Computed values

amorphous SiO2 with 4.1 OH per nm², C atom (in C12H31MoN4; bonded to N and 3 C; one of 2 alike) of reacted Mo(NtBu)2(NMe2)2 (turned into C12H31MoN4 (with H from the slab, on O)), coverage 0.34 per nm²
functional: PBEsol ΔSCF on r²SCAN+rVV10 geometries
remark: its lab check passed, but had no case like this; one small patch, and a learned potential made the glass; the surface is metastable, as it has a lower form; other products may be lower
core-level C 1s binding energy (from the vacuum level of the adsorbate-free surface, calibrated to one measured line): 291.10 eV